Computed values

Compound & System & Method & Remark & Result \\
\hline
a-Al₂O₃ (7.2 OH/nm²) & reaction O-H* + Mo(NMe2)4 → O-Mo(NMe2)3* + HNMe2 (Mo(NMe2)4 = tetrakis(dimethylamido)molybdenum) at a full inhibitor layer of bis(dimethylamino)dimethylsilane (bound by SiMe2(NMe2)2 + H* → SiC4H12N* + C2H7N; 1.8 per nm²), less one molecule per cell,, slab cell with a surface area of 1.11 nm² & r²SCAN+rVV10 & not checked against measurements; an unconfirmed saddle; one patch of a glass that a learned potential made; the slab has a lower form & transition-state energy relative to the separated reactants -0.89 eV; shift of the transition-state energy by the inhibitor, inhibited less uninhibited surface, each at its best site 0.25 eV \\
a-SiO₂ (4.1 OH/nm²) & reaction O-[C3H9Si]* + Zr(NMe2)4 → O-Zr(NMe2)3* + [C3H9Si]NMe2 (Zr(NMe2)4 = tetrakis(dimethylamido)zirconium) at a full inhibitor layer of (dimethylamino)trimethylsilane (bound by SiMe3(NMe2) + H* → SiC3H9* + C2H7N; 2.8 per nm²), less one molecule per cell,, slab cell with a surface area of 1.45 nm² & rev-vdW-DF2//r²SCAN+rVV10 & not checked against measurements; one patch of a glass that a learned potential made; the slab has a lower form & transition-state energy relative to the separated reactants 1.71 eV; barrier height measured from the adsorbed state 2.39 eV; ΔE_rxn (separated reactants → adsorbed products) 0.42 eV; reaction energy including product desorption, relative to the separated reactants -0.47 eV \\
Si₄₄N₆₂H₂₆ supercell representing amorphous SiN:H with 20 at% H & reaction Si-H + HF → Si-F + H2 of one molecule with one Si-H bond, one site selected as typical, initial bond length 1.49 Å, attacked Si linked to 1 H and 3 N, leaving-group H to 1 Si & r²SCAN+rVV10 & barely checked against measurements; the glass is a bond-switching model; probably about 0.2 eV too low, to judge by coupled cluster on molecules & saddle-point energy (isolated molecule + pristine glass taken as zero) 1.37 eV; energy barrier relative to the most stable pre-reaction complex at the bond 1.91 eV \\
amorphous HfO2 with 6.7 OH per nm² & reaction [C5H13O2Si]* + Hf(NEtMe)4 → NEtMe* + [C5H13O2Si]Hf(NEtMe)3* (Hf(NEtMe)4 = tetrakis(ethylmethylamido)hafnium) at a full inhibitor layer of trimethoxy(propyl)silane (bound by Si(nPr)(OMe)3 + H* → SiC5H13O2* + CH4O; 2.5 per nm²), 1.19 nm² cell & rev-vdW-DF2//r²SCAN+rVV10 & not checked against measurements; from a constrained structure, not a true saddle; one patch of a glass that a learned potential made & transition-state energy relative to the separated reactants 2.18 eV; barrier height measured from the adsorbed state 2.86 eV \\